compound & space group & system & method & median mean free path of heat carriers [nm] & median heat-carrier speed [km/s] & median relaxation time τ of the heat carriers [ps] \\
\hline
GeAs2O7 & P-1 & at 300 K & DFT (r2SCAN) & 37 & 3.1 & 12 \\
LiMnPO$_{4}$ & Cmcm & 300 K & r2SCAN+U & 19 & 3.4 & 5.1 \\